DFT results

| crystal | space group | case | method | remark | ΔE<sub>f</sub> [eV] |
|---|---|---|---|---|---|
| monoclinic ordered InAs<sub>0.5</sub>Sb<sub>0.5</sub> | Pm, monoclinic | neutral indium vacancy (site 6 of 6), 24-atom cell, μ<sub>i</sub> = μ<sub>i</sub>(pure element) | TM | doubtful: it includes the strain energy of another functional's geometry | 2.7 |
| hexagonal LaZrNi<sub>8</sub>B<sub>2</sub> | P6/mmm, hexagonal | neutral antisite zirconium on the nickel sublattice (6-fold site), 36-atom cell, μ<sub>i</sub> = μ<sub>i</sub>(pure element) | r²SCAN+rVV10 | - | 0.2 |
| Ti5GeSi2 | Ama2 | neutral Ge vacancy, 32-atom cell, from the pure elements | PET-OMat-S (machine-learned potential) | - | 3.6 |
| NaAlP2Se6 | - | neutral Al-on-Na antisite in a sheet, 40-atom cell, from the pure elements | HSE06 | doubtful: it includes the strain energy of another functional's geometry | 3.0 |
| CaMg5Sc4 | P4/mmm | neutral Mg vacancy (site 3 of 3), 40-atom cell, from the pure elements | HSE06 | doubtful: it includes the strain energy of another functional's geometry | 1.9 |
| Pd5AuIn6 | P2/m | neutral Pd vacancy (site 2 of 3), 24-atom cell, from the pure elements | r²SCAN+SOC | doubtful: it includes the strain energy of another functional's geometry | 0.9 |
| monoclinic ordered Mg<sub>0.375</sub>Cd<sub>0.625</sub>Se | Pm, monoclinic | neutral selenium vacancy (site 4 of 6), 32-atom cell, μ<sub>i</sub> = μ<sub>i</sub>(pure element) | WC | doubtful: it includes the strain energy of another functional's geometry | 3.2 |
| monoclinic GeSi<sub>4</sub>C<sub>2</sub> | Cm, monoclinic | neutral hydrogen interstitial, 42-atom cell, μ<sub>i</sub> = μ<sub>i</sub>(pure element) | PET-MAD-S 1.6 (machine-learned potential) | - | 1.1 |
| monoclinic MgPd<sub>6</sub>Ag<sub>5</sub> | C2/m, monoclinic | neutral palladium vacancy (next to 7 Ag, 1 Mg and 4 Pd), 36-atom cell, μ<sub>i</sub> = μ<sub>i</sub>(pure element) | HSE06 | doubtful: it includes the strain energy of another functional's geometry | 1.1 |
| tetragonal Ag<sub>9</sub>Ga<sub>2</sub>Sn | P4/mmm, tetragonal | neutral gallium vacancy, 24-atom cell, μ<sub>i</sub> = μ<sub>i</sub>(pure element) | PET-OMAD-S (machine-learned potential) | - | 0.9 |
| rhombohedral ordered In<sub>1.5</sub>Ga<sub>0.5</sub>S<sub>1.5</sub>Se<sub>1.5</sub> | R3, rhombohedral | neutral gallium vacancy, 40-atom cell, μ<sub>i</sub> = μ<sub>i</sub>(pure element) | optB88-vdW | doubtful: it includes the strain energy of another functional's geometry | 3.4 |
| monoclinic SnPt<sub>2</sub>S<sub>2</sub>Se<sub>4</sub> | Cm, monoclinic | neutral selenium vacancy (site 1 of 4), 36-atom cell, μ<sub>i</sub> = μ<sub>i</sub>(pure element) | rVV10 | - | 1.7 |